Simulation summary

Crystal	Space group	Functional	Remark	Result
Sb2AsS2	C2/m, monoclinic	HSE	-	calculated least direct gap 0.84 eV; calculated band gap with spin-orbit coupling 0.59 eV
rosiaite (PbSb2O6)	-	HSE	-	calculated least direct gap 3.75 eV
CdSb2O6	P-31m, trigonal	HSE	-	calculated least direct gap 3.84 eV
perovskite NaMgF3	Pnma, orthorhombic	HSE	-	calculated least direct gap 9.41 eV
Ni5O6	C2/m	HSE	-	calculated least direct gap 2.20 eV; density 6.15 g/cm³; energy above competing phases 76 meV/atom
NaCl-type TmN	-	HSE	4f levels left out	calculated least direct gap 1.56 eV; calculated band gap with spin-orbit coupling 0.95 eV
ZnSc2O4	Fd-3m, cubic	HSE	-	calculated least direct gap 4.88 eV
SiBCNH3Cl5	P2_1/m, monoclinic	HSE	-	calculated least direct gap 6.53 eV
Ag2GaAlS4	I-4	HSE	-	calculated least direct gap 2.70 eV; density 4.24 g/cm³; energy above competing phases 1 meV/atom